Computed values

Compound; Symmetry; Case; Theory; Result
BiAg2BaAs; P4/nmm, no. 129; strontium incorporated on the barium sublattice, on 1 of 8 sublattice sites; r²SCAN; density of states N(E) averaged over approximately EF ± 0.4 eV 0.247 states/eV per atom
Ti3V2Al; Cmmm; -; HSEsol; "density of states N(E) averaged over approximately EF ± 0.4 eV 0.906 states/eV per atom; Hill shear modulus 32.20 GPa; Hill Young's modulus EH 89.86 GPa; isotropic Poisson ratio (VRH) 0.396; polycrystalline longitudinal sound velocity 6.077 km/s; polycrystalline transverse sound velocity 2.526 km/s"
TaHfSe3Te; P3m1, no. 156; iodine incorporated on the tellurium sublattice, on 1 of 4 sublattice sites; r2SCAN+D3(BJ); density of states N(E) averaged over approximately EF ± 0.4 eV 0.325 states/eV per atom
BiAg5Te6; C2/m, no. 12; -; r2SCAN+SOC; density of states N(E) averaged over approximately EF ± 0.4 eV 0.509 states/eV per atom